DFT results

Q: What does HSE06 hybrid DFT give for LiMoN2H (space group P3m1)?
A: The theoretical least direct gap is 1.13 eV.

Task: estimate the r2SCAN meta-GGA result for MgInSb (space group F-43m).
Answer: volume 28 Å³ per atom

Task: estimate the HSE06 hybrid DFT result for CaAgSb (space group P63mc).
Answer: theoretical least direct gap 1.14 eV

Q: What does r2SCAN meta-GGA give for CsMgH3 (space group P6_3/mmc)?
A: The net magnetic moment is 0.0 μB per atom.

Task: estimate the time-dependent LDA result for Cs2NaBiCl6 (space group Fm-3m).
Answer: main peak of electron energy loss by TDDFT 20.0 eV

Task: estimate the r2SCAN+rVV10 result for Tl3Ag2BiTe4 (space group C2/m).
Answer: formation energy -0.3 eV per atom

Task: estimate the r2SCAN meta-GGA result for Th2PoO6 (space group Imm2).
Answer: net magnetic moment 0.0 μB per atom

Q: What does r2SCAN+rVV10 give for CaPb3Br8 (space group P-43m)?
A: The density is 5.59 g/cm³, the energy above competing phases is 53 meV/atom and the cohesive energy is 3.26 eV/atom.

Q: What does HSE06 hybrid DFT give for Ca2PbI6 (space group R-3m)?
A: The theoretical least direct gap is 3.35 eV.

Task: estimate the HSE06 hybrid DFT result for Ba3Ti3O6(BO3)2 (space group P-62m).
Answer: theoretical least direct gap 4.15 eV

Task: estimate the r2SCAN meta-GGA result for Rb2NbO2(AsO4) (space group P2_1/m).
Answer: formation energy -2.2 eV per atom

Task: estimate the HSE06 hybrid DFT result for LiAlC (space group P63mc).
Answer: theoretical band gap 2.5 eV

Q: What does r2SCAN meta-GGA give for Ti3Nb2Mo (space group P3m1) (remark: the magnetic order is undecided)?
A: The net magnetic moment is 0.1 μB per atom.

Q: What does r2SCAN, averaged at 300 K give for BaSrBiTaO6 (space group P2_1)?
A: The mean hole mass is 0.86 mₑ.

Task: estimate the HSE06 hybrid DFT result for RbCO2Cl (space group C2/m).
Answer: volume 28 Å³ per atom

Q: What does PBEsol, Reuss's bound at 300 K give for Pd3Ga7 (space group Im-3m)?
A: The Reuss bulk modulus at 300 K by PBEsol is 104.1 GPa.